crystal & space group & theory & remark & energy of mixing from TiPdIn and TiPtIn in the P-62m structure [meV/atom] \\
\hline
Ti$_{3}$Pd$_{2}$PtIn$_{3}$ & #189 & BEEF-vdW & doubtful: the cell and its end members may not have kept one structure & 24.17 \\